According to PET-OMAD-S+D3(BJ) (machine-learned potential), MgCd2Zn3Se6 (Pmm2) has a K0 of 60 GPa.
According to DFT-PBEsol, Rb2Fe3IrAs4 (#21) (remark: doubtful) has a K0 of 51 GPa.
According to DFT-PBEsol, CsRbZn2Bi2 (P4mm) has a K0 of 17 GPa.
According to DFT-PBEsol, AgAuCuTaTe4 (P222) has a K0 of 29 GPa.
According to DFT (LDA), Al2Se2Te (#71) has a K0 of 53 GPa.
At the DFT-PBEsol level, AlBN2 (#26) shows a K0 of 267 GPa.
At the PET-OMAD-S (machine-learned potential) level, Cs2ZrBrCl5 (#8) shows a K0 of 12 GPa.
At the DFT-PBEsol level, Cs2AgAs (#63) shows a K0 of 18 GPa.
At the SevenNet-l3i5+D3(BJ) (machine-learned potential) level, K2Na2GeO4 (C2/m) shows a K0 of 47 GPa.
According to PET-OMat-S (machine-learned potential), Hf3Al2B4 (R32) has a K0 of 174 GPa.
According to DFT-PBEsol, Hg4SSe3 (P-4m2) has a K0 of 53 GPa.
According to rigid-ion Morse (force field), SrMgTi2SnO8 (Cm) has a K0 of 65 GPa.
According to DFT-PBEsol, Sc3InO (#221) has a K0 of 108 GPa.
According to DFT-HSE06, BaPtZn (#194) has a K0 of 53 GPa.
According to DFT-PBEsol, Mg3Zn2Se5 (#119) has a K0 of 54 GPa.
According to PET-OMAD-S (machine-learned potential), Ag4In (#87) has a K0 of 95 GPa.